## zinc-blende beryllium telluride
GW (G0W0 from PBE) results
calculated E$_{g}$: 2.83 eV
experiment: band gap = 2.8 eV (indirect)